compound; space group; system; theory; remark; result
Ba2RuFeO6; No. 225; -; PBEsol; not the ground state; largest spin moment on one atom 3.494 μB
ordered InP0.5Sb0.5 (110) surface; No. 38; 9.1 Å thick film; r²SCAN; -; density of states within about 0.2 eV of the Fermi level 0.256 states/eV per atom
AgZnGa; -; slab cut parallel to the (11-20) plane, with a thickness of about 9 Å; HSE06; doubtful; density of states within about 0.2 eV of the Fermi level 0.259 states/eV per atom
PtNiCu2Al6; No. 156; Ga on the Al site (site 6 of 6), sublattice concentration 1/24; HSE06; -; substitution energy 0.32 eV
V4CrCo (110) surface; No. 123; 4.1 Å thick film; r²SCAN+rVV10; -; surface energy 3.16 J/m2
SrLaCo (100) surface; No. 63; 7.8 Å thick film; PET-OMat-S (machine-learned potential); -; surface energy 0.43 J/m2
CaMg3Cu3; P63/m; (0001) surface, 6.3 Å film; HSE06; -; work function 3.60 eV
In7P2As4Sb; No. 160; neutral Sb-on-As antisite (site 3 of 4), 42-atom cell, μ_i = μ_i(pure element); SG4; doubtful: it includes the strain energy of another functional's geometry; defect formation energy 0.35 eV